DFT results

- α-quartz silica, C substitutional on O complexed with a C substitutional on O, charge +1, spin 1/2, about C1 symmetry, nucleus: Si with 3 O at 1.59 to 1.60 Å and 1 C at 1.88 Å, 3.08 Å from the atom with the most spin: r2SCAN on HSE06 geometries (remark: this charge is never the stable one; the isotropic part lacks core polarization) ²⁹Si isotropic hyperfine coupling constant -88.6 MHz, ²⁹Si dipolar hyperfine coupling T (A∥ = a_iso + 2T) -7.75 MHz
- amorphous InGaZnO4 (cooled at 3 K/ps), In atom (with a share of the trapped electrons; neighbours O at 2.07, 2.15, 2.25 and 2.35 Å; nearest metal In at 2.80 Å; 2.66 Å from the defect) at interstitial H (charge -1; as a hydroxyl; nearest metals Ga at 2.4 Å, Ga at 2.5 Å, Zn at 2.5 Å, Ga at 2.6 Å and In at 2.7 Å): r2SCAN ΔSCF (remark: not checked against measurements; a learned potential made the glass; metals trap two of the electrons, and in HSE06 such forms are almost never as stable as charge +1; includes a lasting rearrangement of the glass; without the cell's charged background, about 0.2 eV higher per unit of positive charge) ΔBE(In 3d) relative to the In mean in the defect-free film -0.34 eV
- gas-phase NbCl5 + AlH(CH3)2 ligand-exchange product complex before dissociation into NbHCl4 and Al(CH3)2Cl, S = 0: PBE0-D3(BJ)//ωB97X-D3(BJ) (remark: not checked against measurements) relative enthalpy at 298 K (vs. separated reactants) -139.9 kJ mol⁻¹
- gas-phase reaction Ti(NMe2)3(OEt) → Ti(NMe2)2(OEt) + NMe2: a collision-limit estimate on r2SCAN-D4//PBE0-D3(BJ) (remark: not checked against measurements) log10 of the upper-bound first-order rate constant (s⁻¹) in the high-pressure limit at 200 °C -14.8, log10 of the upper-bound first-order rate constant (s⁻¹) in the high-pressure limit at 300 °C -8.7, log10 of the upper-bound first-order rate constant (s⁻¹) in the high-pressure limit at 400 °C -4.4
- hydroxylated ZrO2(-111) in the monoclinic phase, with 4.5 bridging OH/nm², reaction [C5H13O2Si]* + Ru(EtCp)2 → EtCp* + [C5H13O2Si]Ru(EtCp)* (Ru(EtCp)2 = bis(ethylcyclopentadienyl)ruthenium) at a full inhibitor layer of trimethoxy(propyl)silane (bound by Si(nPr)(OMe)3 + H* → SiC5H13O2* + CH4O; 2.3 per nm²), supercell area 1.33 nm², p_gas = 10 Pa: transition-state theory on optB88-vdW//r2SCAN+rVV10 (remark: not checked against measurements; from a constrained structure, not a true saddle; the final products' energy is unknown; with estimated vibrations) log10 of the net rate per site in s⁻¹ at 150 °C, for this reaction in the absence of competing ones -54.5, log10 of the net rate per site in s⁻¹ at 250 °C, for this reaction in the absence of competing ones -44.4, log10 of the net rate per site in s⁻¹ at 350 °C, for this reaction in the absence of competing ones -37.6
- overlayer of CH on Si-terminated NiSi2(111), surface cell area 1.15 nm²: r2SCAN+rVV10//rev-vdW-DF2 (remark: not checked against measurements; the surface itself rearranges; lies above a mixture of thinner and denser layers in rev-vdW-DF2) E_f per adsorbate at 3.5 nm⁻² (average, referenced to CH4(g) and H2(g)) 1.89 eV
- amorphous HfO2 surface at a coverage of 6.7 OH per nm², N atom (bonded to H and 2 C; donating an H bond to O) of intact adsorbed imidazole, adsorbate coverage of 0.84 per nm²: r2SCAN+rVV10 (remark: one small patch, and a learned potential made the glass) bond distance R(N–H) 1.01 Å, shortest N–C bond length 1.35 Å, longest N–C bond length 1.38 Å, H···O hydrogen-bond length (as donor) 2.22 Å, height relative to the topmost heavy atom of the surface before adsorption -0.5 Å
- [GaCl6]3- (solvent: water), octahedral, S = 0: ωB97M-V/SMD//B3LYP-D4 with no outer waters HOMO eigenvalue -8.684 eV, LUMO level (possibly a diffuse orbital) 0.534 eV, continuum solvation free energy ΔG_solv -1488.0 kJ mol⁻¹, electric dipole moment with respect to the center of mass 0.02 D
- elementary step NH2(ads) + O(ads) → NH(ads) + OH(ads) on the Si-terminated (110) surface of Mo3Si: optB88-vdW//rev-vdW-DF2 (remark: not checked against measurements) ΔrE for separately adsorbed species 0.37 eV
- CCH2CH2CCCH2CHC* → CCH2CH2CCCHCHC* + H* on Ru(0001): harmonic transition-state theory on optB88-vdW//rev-vdW-DF2 (remark: the same calculation in rev-vdW-DF2 missed its lab check on barriers) log10 of the rate constant of the forward reaction in s⁻¹ at 200 °C 6.2, log10 of the rate constant of the forward reaction in s⁻¹ at 300 °C 7.4, log10 of the rate constant of the forward reaction in s⁻¹ at 400 °C 8.3, log10 of the site-normalized backward rate constant in s⁻¹ at unit coverages, 300 °C 5.6
- Si-N bond scission by aqueous H3PO4 in Si(NH2)2F-NHSiH3 (a model cluster for Si3N4), associative pathway, 2 additional explicit waters, etchant concentration 1 mol/L: ωB97M-V/SMD//B3LYP-D4 (remark: this method missed its lab check) Gibbs energy of the third reaction intermediate (adduct) minus the summed Gibbs energies of the individual reactants at 25 °C -63.7 kJ mol⁻¹, ΔG(INT4) vs. separated reactants (adduct, 25 °C) -62.7 kJ mol⁻¹, free-energy difference at 25 °C (fifth intermediate, an adduct, minus separated reactants) -88.8 kJ mol⁻¹, ΔG(isolated reactants → TS6) at 25 °C with the Si-N bond breaking in TS6 -69.9 kJ mol⁻¹, ΔG(separated reactants → product complex) at 25 °C -86.2 kJ mol⁻¹
- 4H-silicon carbide, Mg substitutional on Si, 4H polytype, charge state 0, S = 1, at the quasi-cubic Si site, approximately Cs symmetry: DD-PBE0 on HSE06 geometries net spin magnetization summed over all C sites 1.83 electrons, net spin magnetization summed over all Mg sites 0.10 electrons, net spin magnetization summed over all Si sites 0.07 electrons